Si-site P at the junction of amorphous Ti₀.₅₀(Si,Ge)0.50 with Si₀.₅Ge₀.₅ (wide sample no. 10, plane 3, site no. 1, local environment: 1 Ge, 3 Si)
functional: HSE06 + SOC
dopant segregation energy referenced to the bulk: -0.863 eV
electron Schottky barrier shift ΔφBn: -0.346 eV

oxygen adsorbed on Pd(111) strained by +0.6%
functional: the mean of r2SCAN and BEEF-vdW
ΔE_ads(O, θ = 1/4 ML): -1.43 eV
adsorption energy E_ads of the O added between 1/4 and 1/2 ML: -0.682 eV
incremental adsorption energy of O from 1/2 to 1 ML coverage: 0.563 eV
change in work function at a coverage of 1/4 monolayer: 0.56 eV
ν⊥(O) at 1/4 ML: 437 cm^-1
energy to exchange the top two layers with adsorbed oxygen: 0.00 eV/atom

Ge-site As impurity in the amorphous overlayer of Ti₀.₅₀(Si,Ge)0.50/Si₀.₅Ge₀.₅ contact sample #11 (site #11, neighbors Ti ×5, Ge ×2, Si ×1)
functional: r2SCAN (VASP, relaxed)
dopant segregation energy referenced to the bulk: -1.59 eV
electron Schottky barrier shift ΔφBn: 0.0795 eV
dopant-induced volume change: -9.01 Å^3

O/Rh(1 ML)/Pd/Ir(111)
functional: the mean of r2SCAN and BEEF-vdW
ΔE_ads(O, θ = 1/4 ML): -2.42 eV
adsorption energy E_ads of the O added between 1/4 and 1/2 ML: -1.84 eV
change in work function at a coverage of 1/4 monolayer: 0.45 eV
ν⊥(O) at 1/4 ML: 483 cm^-1
energy to exchange the top two layers with adsorbed oxygen: 0.11 eV/atom